First-principles data

Ta3Co7FeAl [P3m1] | GGA-PBEsol | E_form: -0.29 eV atom⁻¹
FN2Rb2 [C2/m, no. 12] | GGA-PBEsol | E_form: -1.16 eV atom⁻¹
Ca3HfMnO9Ti [P3m1, no. 156] | GGA-PBEsol | E_form: -2.99 eV atom⁻¹
Ag2Al2S2SeTe [P1, no. 1], ordered, space group P1, 58% unlike pairs | r²SCAN | E_form: -0.66 eV atom⁻¹
CaInVF6 [P312] | HSE06 | E_form: -3.22 eV atom⁻¹
NbWO4 [Cmmm] | HSE06 (remark: doubtful: it includes the strain energy of another functional's geometry) | E_form: -2.19 eV atom⁻¹
strontium gallium telluride (Sr2GaTe4) [P2_1/m, no. 11] | PET-OMAD-S (machine-learned potential) | E_form: -1.05 eV atom⁻¹
SSbTe3Y4 [Cm, no. 8] | SevenNet-l3i5 (machine-learned potential) | E_form: -1.49 eV atom⁻¹
Al2CoGaGeSc3Sn [Ima2, no. 46] | r²SCAN | E_form: -0.67 eV atom⁻¹
magnesium manganese tungsten oxide (Mg2MnWO6) [P2_1/c, no. 14], moments aligned ferromagnetically | HSE06 (remark: doubtful: it includes the strain energy of another functional's geometry) | E_form: -2.37 eV atom⁻¹
BaWN3 [C2/m] | LAK (remark: doubtful: it includes the strain energy of another functional's geometry) | E_form: -0.81 eV atom⁻¹
Np-Bi compound NpBi [Fm-3m, no. 225] | MACE-MPA-0 (machine-learned potential) | E_form: 0.08 eV atom⁻¹
Ta-Rh-Pt compound Ta2RhPt [Cmmm, no. 65] | TM | E_form: -0.55 eV atom⁻¹
Fe-Ir-Cd compound FeIr4Cd3 [P4/mmm, no. 123] | GGA-PBEsol | E_form: 0.32 eV atom⁻¹
Ru-Al-Co compound RuAl3Co2 [P3m1, no. 156] | PET-OMat-S (machine-learned potential) | E_form: 0.00 eV atom⁻¹
Rh-Co compound Rh2Co3 [Fmmm, no. 69] | GGA-PBEsol | E_form: 0.26 eV atom⁻¹